Simulation summary

At the SevenNet-0 (machine-learned potential) level, monoclinic Sr2Ag2SeTeF2 in Cm, #8 shows an energy of formation of -1.98 eV per atom. According to MACE-MPA-0 (machine-learned potential), bixbyite yttrium sesquioxide has an energy of formation of -3.71 eV per atom. When it is measured, the formation enthalpy is -1900 kJ/mol (298 K). According to DFT (PBEsol), rhombohedral ZrSn3S7Se in R3m, #160 has an energy of formation of -0.65 eV per atom. At the hybrid DFT (HSE06) level, Nb5MoPt4 in P4/mmm (remark: doubtful: it includes the strain energy of another functional's geometry) shows an energy of formation of -0.46 eV per atom. According to MS-PBEl, trigonal Zr3TiPd12 in P-3m1, #164 (remark: doubtful: it includes the strain energy of another functional's geometry) has an energy of formation of -0.84 eV per atom. According to DFT (PBE), orthorhombic DyCr2Fe10 in Immm, #71 has an energy of formation of 0.00 eV per atom. According to DFT (r2SCAN), hexagonal BaAg2 in P6/mmm, #191 has an energy of formation of -0.30 eV per atom. At the DFT-LDA level, orthorhombic Cu2InSn in Amm2, #38 (remark: doubtful: it includes the strain energy of another functional's geometry) shows an energy of formation of 0.06 eV per atom. At the r2SCAN+rVV10 level, trigonal Hf2FeCu3Al2 in P3m1, #156 shows an energy of formation of -0.24 eV per atom. At the DFT (r2SCAN) level, orthorhombic Ti5C4N in Immm, #71 shows an energy of formation of -1.26 eV per atom. At the hybrid DFT (HSE06) level, hexagonal LaZnPb in P63mc, #186 (remark: doubtful: it includes the strain energy of another functional's geometry) shows an energy of formation of -0.56 eV per atom. At the PET-OMAD-S (machine-learned potential) level, orthorhombic V3CAs in Cmcm, #63 shows an energy of formation of -0.59 eV per atom. According to DFT-LDA, tetragonal Ti3Mo5 in P4/mmm, #123 (remark: doubtful: it includes the strain energy of another functional's geometry) has an energy of formation of -0.14 eV per atom. At the PET-MAD-S 1.6 (machine-learned potential) level, AgY3As2Te2 in P-4m2 shows an energy of formation of -1.12 eV per atom. At the hybrid DFT (HSE06) level, monoclinic Sn4Ge2S3Te3 in P2/m, #10 (remark: doubtful: it includes the strain energy of another functional's geometry) shows an energy of formation of -0.12 eV per atom. At the N12 level, Pt2Si3 in P-4c2 (remark: doubtful: it includes the strain energy of another functional's geometry) shows an energy of formation of -0.31 eV per atom. According to N12, rhombohedral Ti2InC in R3m, #160 (remark: doubtful: it includes the strain energy of another functional's geometry) has an energy of formation of -0.68 eV per atom. According to DFT (PBEsol), Sc2S2Te in Immm has an energy of formation of -1.72 eV per atom. At the PBEsol+D3 level, BaCaNH in P63mc shows an energy of formation of -0.60 eV per atom. According to AM05, tetragonal TiW5Al2 in P-4m2, #115 has an energy of formation of -0.13 eV per atom. According to r2SCAN+rVV10, rhombohedral Zr2CoNiSi2 in R-3m, #166 has an energy of formation of -0.31 eV per atom. According to DFT (r2SCAN), tetragonal Cd2ZnS3 in I4/mmm, #139 has an energy of formation of -0.66 eV per atom. According to DFT (PBEsol), Au3Cu2 in R-3m has an energy of formation of 0.01 eV per atom. According to TPSS, B-ditantalum pentoxide in C2/c, #15 (remark: doubtful: it includes the strain energy of another functional's geometry) has an energy of formation of -2.81 eV per atom. In experiments on Ta2O5 (phase not stated), the formation enthalpy is -2050 kJ/mol (293 K).